orthorhombic PtSi, (210) slab by r²SCAN => surface formation energy 1.32 J/m^2
orthorhombic Ni2BaP4, (110) slab, spin-paired calculation by r²SCAN => surface formation energy 0.88 J/m^2
Pd-Zn-Al compound Pd5ZnAl5 (space group P3m1, No. 156), (01-12) slab by r²SCAN => surface formation energy 1.39 J/m^2
Ta2MnCo3 (space group R-3m), (11-20) surface by r²SCAN => surface formation energy 2.86 J/m^2
TaCoNi2 (space group Cmcm), (041) surface by r²SCAN => surface formation energy 2.80 J/m^2
Ba2Y2O5 (barium yttrium oxide) (space group Pbam, No. 55), (120) slab by r²SCAN => surface formation energy 1.10 J/m^2
W3TeSe5 (space group Cm, No. 8), (001) slab by r2SCAN+rVV10 => surface formation energy 0.19 J/m^2
Li7TlAg32F40 (lithium thallium silver fluoride) (space group P4, No. 75), (110) slab by r²SCAN => surface formation energy 0.46 J/m^2